Calculated properties

We ran SG4 on ordered In₀.₈Ga₀.₂P₀.₂As₀.₈ in Cm and found that its E_f is -0.16 eV/atom.

When LaSbO₄ in C2/c is calculated with SevenNet-0+D3(BJ) (machine-learned potential), the E_f is -2.47 eV/atom.

When potassium zinc antimonide (K₄ZnSb₂) in R3̄m is calculated with PBEsol, the E_f is -0.40 eV/atom.

We ran PBEsol on intermetallic Mg₂YCu₉ in R3̄m and found that its E_f is -0.17 eV/atom.

We ran PET-OMat-S (machine-learned potential) on IrRuPt₈Ni₂Si₈ in Pm and found that its E_f is -0.58 eV/atom.

We ran WC on Cs₂SCl₄Br₂ in I4/mmm (remark: doubtful: it includes the strain energy of another functional's geometry) and found that its E_f is -1.09 eV/atom.

When ordered ZrTe₀.₂₅Se₀.₇₅ in Pmm2 is calculated with r2SCAN, the E_f is -1.31 eV/atom.

We ran r2SCAN on Ba4PBiO in I4mm and found that its E_f is -1.70 eV/atom.

We ran TPSS on Zr3Si2Ge in C2/c (remark: doubtful: it includes the strain energy of another functional's geometry) and found that its E_f is -0.96 eV/atom.

When HfZr3S6 in C2/m is calculated with PBEsol, the E_f is -1.73 eV/atom.

When lanthanum nickel silicide (LaNi₄Si₂) in I4/mcm is calculated with OFR2 (remark: doubtful: it includes the strain energy of another functional's geometry), the E_f is -0.59 eV/atom.

When stannite CuZn₂InS₄ in I4̄2m is calculated with HSE06, the E_f is -0.78 eV/atom.